Simulation summary

At the HSE06 hybrid DFT level, a near-interface arsenic vacancy in the Al₂O₃/In-terminated InAs(001) stack (interface 1 (Al₂O₃ on the upper cation-terminated (001) face of InAs), 2.0 Å into InAs, bonded to 4 In) (remark: one site in one model; one charge is only metastable; includes a wider rearrangement of the stack; not converged with the cell's size; this method missed its lab check) shows a -2/-3 trap level above the InAs valence band edge of 1.13 eV, a (-2/-3) charge transition level below the CBM of InAs of -0.88 eV, a trap energy ET − EV for the -2/-3 transition, with respect to the a-Al₂O₃ valence band of 3.47 eV and a separation between the amorphous Al₂O₃ conduction-band edge and the -2/-3 trap level, EC − Et of 1.96 eV.